crystal	symmetry	case	theory	remark	heat of formation [eV/atom]
MgLi₄P₂	R3̄m	-	GGA-PBEsol	-	-0.55
MgSnZn2O4	Pmm2	-	r2SCAN+rVV10	doubtful: it includes the strain energy of another functional's geometry	-1.85
AgCoTa₂	Pmm2	-	optB88-vdW	doubtful: it includes the strain energy of another functional's geometry	0.26
Heusler SnCuNi₂	-	-	RPA@r2SCAN	-	-0.17
Sn₂La₂O₅Se₂	I4/mmm	-	OFR2	-	-2.15
Sc₆TeSSe	Cm	-	GGA-PBEsol	-	-1.06
Nb₂TaCN₂	P3m1	-	DFT-LDA	doubtful: it includes the strain energy of another functional's geometry	-1.31
Ni₃PtS₆	R32	-	r2SCAN+rVV10	-	-0.44
CdAu₂SiTe₄	I4̄2m	-	GGA-PBEsol	-	-0.07
MoVSiC₃	P3m1	-	mBEEF	-	0.21
In₆NiCo₅	Cmmm	-	r2SCAN meta-GGA	-	0.10
CdAlLi₆Ca₈	Cmmm	-	SevenNet-l3i5 (machine-learned potential)	-	-0.07
Ag₂BeSiTe₃S	P1	-	MACE-MPA-0 (machine-learned potential)	-	-0.23
IrTiGe	P6̄m2	-	OFR2	-	-0.72
CoCu₂Ca₂O₂S₂	I4/mmm	-	GGA-PBEsol	-	-1.41
GePbC	I-4m2	-	LAK	doubtful: it includes the strain energy of another functional's geometry	0.98
RuZrSi	Pnma	-	GGA-PBEsol	-	-0.96
CdHfN2	I41/amd	-	HSE06 hybrid DFT	doubtful: it includes the strain energy of another functional's geometry	-0.83
MoMn2AlB4	Pmmm	-	MACE-MPA-0 (machine-learned potential)	-	-0.44
In₂Se	C2/m	-	HSE06 hybrid DFT	doubtful: it includes the strain energy of another functional's geometry	-0.32
ZnPt₅Co₄	P4/mmm	-	HSE06 hybrid DFT	doubtful: it includes the strain energy of another functional's geometry	-0.47
ZnCa₄Te₅	R3̄m	-	r2SCAN meta-GGA	-	-1.54
MoTaTi₂C₃	P1̄	P1̄-type order, 60% pairs of dissimilar atoms	WC	doubtful: it includes the strain energy of another functional's geometry	-0.73
HgZn₂MgSTe₃	Pm	-	r2SCAN meta-GGA	-	-0.64
MgPbSSe	P2/m	-	GGA-PBEsol	-	-0.81
TaRbF₆	R3̄m	-	r2SCAN meta-GGA	-	-3.47
In₂LiF₆	P321	-	GGA-PBEsol	-	-2.43
PtBa₂	R3̄m	-	HSE06 hybrid DFT	doubtful: it includes the strain energy of another functional's geometry	-0.71
Ga2AlN3	C2221	-	GGA-PBEsol	-	-0.91
MnAu₄Se₄	I4̄2m	-	GGA-PBEsol	-	0.05
Pb₂CdMgCs₄	C2/m	-	GGA-PBEsol	-	-0.16
In₂AgLiSe₄	I4̄	-	MACE-MPA-0 (machine-learned potential)	-	-0.66